GGA-PBE gives MoRu3 in Pm-3m a volume per atom of 14.3 Å3/atom.